DFT results

Formula  Symmetry  Case  Functional  Result
CaIn$_2$O$_4$  Fd$\bar{3}$m, #227  -3.6% biaxial strain in the (001) plane  SevenNet-0 (machine-learned potential)  E$_{strain}$ 13.79 meV atom⁻¹; avg. in-plane stress (+ = tension) -4.228 GPa
Al$_2$PSb  R3m, #160  +1.2% biaxial strain in the (0001) plane  LAK  mean atomic volume 25.9 Å3/atom
Nb5In3  Cmmm  -  optPBE-vdW  mean atomic volume 19.4 Å3/atom
Pb$_2$ZrNbO$_6$  R3m, #160  -  SevenNet-l3i5 (machine-learned potential)  ΔE$_f$ -2.16 eV atom⁻¹